First-principles data

Task: estimate the r2SCAN meta-GGA result for a Ga atom (bonded to 5 O at 1.85 to 2.00 Å) in amorphous In-Ga mixed oxide with a molar In-to-Ga ratio of 2:1 (quenched structure 3, no defects) (remark: such values missed their lab check; a learned potential made the glass).
Answer: quadrupole coupling C_Q of ⁷¹Ga -16.5 MHz and field-gradient asymmetry η 0.88

Q: What does LAK on r2SCAN geometries give for a Ga atom (bonded to 4 O; 3.89 Å from the defect) at an O vacancy with one H 2.6 Å away (charge -1; as H on metal; the missing O was bonded to 3 In; the metals nearest to the vacant site are In at 1.5 Å, In at 2.0 Å, In at 2.3 Å, Ga at 3.1 Å and Zn at 3.2 Å) in amorphous phase of In-Ga-Zn-O with 2:3:1 cation stoichiometry (remark: such values missed their lab check; a learned potential made the glass; metals trap two of the electrons, and in HSE06 such forms are almost never as stable as charge +1)?
A: The quadrupole coupling C_Q of ⁷¹Ga is 7.9 MHz.

Q: What does r2SCAN meta-GGA give for a Ga atom (neighbours O at 1.81, 1.88 and 1.92 Å; H at 1.53 Å; nearest metal Zn at 2.75 Å; 1.53 Å from the defect) at an O vacancy with two H 2.1 and 4.1 Å away (charge +2; as one H on metal and a hydroxyl; the missing O was bonded to 1 In and 2 Ga; the metals nearest to the vacant site are Ga at 2.4 Å, In at 2.5 Å, Ga at 2.6 Å, In at 3.2 Å and In at 3.3 Å) in amorphous phase of In-Ga-Zn-O with 3:2:1 cation stoichiometry (remark: such values missed their lab check; a learned potential made the glass)?
A: The quadrupole coupling C_Q of ⁷¹Ga is -33.5 MHz and the field-gradient asymmetry η is 0.71.

Task: estimate the LAK on r2SCAN geometries result for a Ga atom (bonded to 4 O; 3.07 Å from the defect) at interstitial H (charge -1; as H on metal; nearest metals In at 1.7 Å, Ga at 2.3 Å, Ga at 2.7 Å, Ga at 2.9 Å and Ga at 3.0 Å) in amorphous In-Ga oxide (In:Ga = 1:5) (remark: such values missed their lab check; a learned potential made the glass; usually not the lowest form at this charge; includes a lasting rearrangement of the glass).
Answer: quadrupole coupling C_Q of ⁷¹Ga 21.3 MHz

Task: estimate the r2SCAN meta-GGA result for a Ga atom (bonded to 4 O; to 5 O without the defect; 3.77 Å from the defect) at an O vacancy (charge 0; the missing O was bonded to 3 Ga; nearest metals Ga at 1.5 Å, Ga at 1.8 Å, Ga at 2.4 Å, Zn at 3.2 Å and Ga at 3.5 Å) in amorphous Ga-Zn mixed oxide with a molar Ga-to-Zn ratio of 5:1 (remark: such values missed their lab check; a learned potential made the glass).
Answer: quadrupole coupling C_Q of ⁷¹Ga 23.1 MHz and field-gradient asymmetry η 0.72

Q: What does HSE06 on r2SCAN geometries give for a Ga atom (bonded to 6 O; 3.08 Å from the defect) at interstitial H (charge -1; as a hydroxyl; nearest metals Ga at 2.5 Å, In at 2.7 Å, Ga at 2.7 Å, In at 2.9 Å and Ga at 3.1 Å) in amorphous phase of In-Ga-Zn-O with 3:1:1 cation stoichiometry (remark: such values missed their lab check; a learned potential made the glass; it may ionize in a larger cell; metals trap two of the electrons, and in HSE06 such forms are almost never as stable as charge +1; includes a lasting rearrangement of the glass)?
A: The quadrupole coupling C_Q of ⁷¹Ga is 10.2 MHz.

Q: What does LAK on r2SCAN geometries give for a Ga atom (bonded to 4 O; 2.36 Å from the defect) at an O vacancy holding one H (charge +1; as H on metal; the missing O was bonded to 2 Ga and 1 Zn; nearest metals Zn at 1.9 Å, Ga at 2.0 Å, Ga at 2.4 Å, Zn at 3.2 Å and Ga at 3.3 Å) in amorphous Ga-Zn mixed oxide with a molar Ga-to-Zn ratio of 1:2 (remark: such values missed their lab check; a learned potential made the glass)?
A: The quadrupole coupling C_Q of ⁷¹Ga is 24.4 MHz.

Task: estimate the HSE06 on r2SCAN geometries result for a Ga atom (with a share of the trapped electrons; neighbours O at 1.89, 1.92 and 1.98 Å; nearest metal Ga at 2.50 Å; 4.75 Å from the defect) at interstitial H (charge -1; as a hydroxyl; nearest metals Ga at 2.4 Å, Ga at 2.4 Å, Ga at 2.9 Å, Ga at 3.3 Å and Ga at 3.4 Å) in a-Ga2O3 (remark: such values missed their lab check; a learned potential made the glass; metals trap two of the electrons; includes a lasting rearrangement of the glass).
Answer: quadrupole coupling C_Q of ⁷¹Ga -34.3 MHz and field-gradient asymmetry η 0.41

Task: estimate the LAK on r2SCAN geometries result for a Ga atom (bonded to 4 O; 3.57 Å from the defect) at an O vacancy holding one H (charge +1; as H on metal; the missing O was bonded to 2 In and 1 Zn; nearest metals In at 2.0 Å, Zn at 2.1 Å, In at 2.1 Å, Zn at 2.9 Å and Ga at 3.6 Å) in amorphous phase of In-Ga-Zn-O with 2:1:2 cation stoichiometry (remark: such values missed their lab check; a learned potential made the glass).
Answer: quadrupole coupling C_Q of ⁷¹Ga -18.3 MHz

Q: What does HSE06 on r2SCAN geometries give for a Ga atom (bonded to 4 O; 3.07 Å from the defect) at interstitial H (charge -1; as H on metal; nearest metals Zn at 1.7 Å, Zn at 1.8 Å, Zn at 2.9 Å, Zn at 3.0 Å and Ga at 3.1 Å) in amorphous Ga-Zn mixed oxide with a molar Ga-to-Zn ratio of 1:5 (remark: such values missed their lab check; a learned potential made the glass; usually not the lowest form at this charge)?
A: The quadrupole coupling C_Q of ⁷¹Ga is -13.1 MHz.

Q: What does r2SCAN meta-GGA give for a Ga atom (bonded to 4 O at 1.81 to 1.88 Å) in amorphous Ga-Zn mixed oxide with a molar Ga-to-Zn ratio of 1:1 (quenched structure 3, no defects) (remark: such values missed their lab check; a learned potential made the glass)?
A: The quadrupole coupling C_Q of ⁷¹Ga is -6.7 MHz and the field-gradient asymmetry η is 0.62.

Q: What does HSE06 on r2SCAN geometries give for a Ga atom (bonded to 4 O; to 5 O without the defect; 3.56 Å from the defect) at an O vacancy holding one H (charge -1; as H on metal; the missing O was bonded to 2 Ga and 1 Zn; nearest metals Ga at 1.3 Å, Ga at 1.7 Å, Zn at 2.1 Å, Ga at 3.0 Å and Ga at 3.5 Å) in amorphous phase of In-Ga-Zn-O with 1:4:1 cation stoichiometry (remark: such values missed their lab check; a learned potential made the glass; metals trap two of the electrons, and in HSE06 such forms are almost never as stable as charge +1)?
A: The quadrupole coupling C_Q of ⁷¹Ga is 11.9 MHz.

Q: What does r2SCAN meta-GGA give for a Ga atom (bonded to 4 O; 3.39 Å from the defect) at two interstitial H from a split H2 (charge 0; as one H on metal and a hydroxyl; the metals nearest to either H are Zn at 1.7 Å, In at 2.1 Å, Zn at 2.5 Å, Zn at 2.5 Å and In at 2.7 Å) in amorphous InGaZnO4 cooled from the melt at 270 K/ps (remark: such values missed their lab check; a learned potential made the glass)?
A: The quadrupole coupling C_Q of ⁷¹Ga is -16.9 MHz and the field-gradient asymmetry η is 0.77.

Q: What does LAK on r2SCAN geometries give for a Ga atom (bonded to 4 O; 3.47 Å from the defect) at an O vacancy holding two H (charge +2; as one H on metal and a hydroxyl; the missing O was bonded to 1 Ga and 2 Zn; nearest metals Ga at 1.9 Å, Zn at 2.0 Å, Zn at 2.5 Å, Ga at 3.3 Å and Zn at 3.4 Å) in amorphous phase of In-Ga-Zn-O with 1:1:2 cation stoichiometry (remark: such values missed their lab check; a learned potential made the glass)?
A: The quadrupole coupling C_Q of ⁷¹Ga is -14.6 MHz.

Q: What does r2SCAN meta-GGA give for a Ga atom (bonded to 4 O; 3.38 Å from the defect) at an O vacancy (charge +2; the missing O was bonded to 1 In and 2 Ga; nearest metals Ga at 2.1 Å, Ga at 2.4 Å, Ga at 2.8 Å, In at 3.2 Å and Ga at 3.4 Å) in amorphous In-Ga mixed oxide with a molar In-to-Ga ratio of 1:2 (remark: such values missed their lab check; a learned potential made the glass; includes a lasting rearrangement of the glass)?
A: The quadrupole coupling C_Q of ⁷¹Ga is 19.1 MHz and the field-gradient asymmetry η is 0.74.

Q: What does HSE06 on r2SCAN geometries give for a Ga atom (with a share of the trapped electrons; neighbours O at 1.84, 1.87 and 1.88 Å; nearest metal In at 2.64 Å; 1.71 Å from the defect) at an O vacancy with one H 2.3 Å away (charge -1; as H on metal; the missing O was bonded to 1 In and 2 Ga; the metals nearest to the vacant site are Ga at 1.7 Å, In at 1.7 Å, Ga at 2.2 Å, Zn at 3.2 Å and In at 3.2 Å) in amorphous phase of In-Ga-Zn-O with 2:1:1 cation stoichiometry (remark: such values missed their lab check; a learned potential made the glass; it may ionize in a larger cell; metals trap two of the electrons, and in HSE06 such forms are almost never as stable as charge +1)?
A: The quadrupole coupling C_Q of ⁷¹Ga is 18.3 MHz and the field-gradient asymmetry η is 0.51.

Task: estimate the LAK on r2SCAN geometries result for a Ga atom (bonded to 4 O; 3.53 Å from the defect) at interstitial H (charge -1; as H on metal; nearest metals Ga at 1.6 Å, Ga at 3.3 Å, Ga at 3.4 Å, Ga at 3.5 Å and Ga at 3.5 Å) in amorphous Ga-Zn oxide (Ga:Zn = 2:1) (remark: such values missed their lab check; a learned potential made the glass; usually not the lowest form at this charge).
Answer: quadrupole coupling C_Q of ⁷¹Ga -14.6 MHz

Task: estimate the LAK on r2SCAN geometries result for a Ga atom (with a share of the trapped electrons; neighbours O at 1.87, 1.88 and 1.88 Å; nearest metal Ga at 2.40 Å; 2.48 Å from the defect) at an O vacancy holding one H (charge -1; as H on metal; the missing O was bonded to 1 In and 2 Ga; nearest metals Ga at 1.7 Å, Ga at 2.1 Å, Ga at 2.5 Å, In at 3.2 Å and In at 3.4 Å) in amorphous phase of In-Ga-Zn-O with 1:2:1 cation stoichiometry (remark: such values missed their lab check; a learned potential made the glass; metals trap two of the electrons, and in HSE06 such forms are almost never as stable as charge +1; includes a lasting rearrangement of the glass).
Answer: quadrupole coupling C_Q of ⁷¹Ga -15.5 MHz and field-gradient asymmetry η 0.68

Task: estimate the r2SCAN meta-GGA result for a Ga atom (bonded to 5 O; 2.99 Å from the defect) at an O vacancy (charge +2; the missing O was bonded to 2 In and 1 Zn; nearest metals In at 2.3 Å, In at 2.5 Å, Zn at 2.8 Å, Ga at 2.9 Å and Ga at 3.0 Å) in amorphous phase of In-Ga-Zn-O with 2:1:3 cation stoichiometry (remark: such values missed their lab check; a learned potential made the glass).
Answer: quadrupole coupling C_Q of ⁷¹Ga -13.8 MHz and field-gradient asymmetry η 0.17

Task: estimate the HSE06 on r2SCAN geometries result for a Ga atom (bonded to 4 O; 3.34 Å from the defect) at interstitial H (charge -1; as H on metal; nearest metals Ga at 1.6 Å, In at 2.8 Å, In at 3.1 Å, In at 3.3 Å and Ga at 3.3 Å) in amorphous phase of In-Ga-Zn-O with 4:1:1 cation stoichiometry (remark: such values missed their lab check; a learned potential made the glass; usually not the lowest form at this charge).
Answer: quadrupole coupling C_Q of ⁷¹Ga -27.0 MHz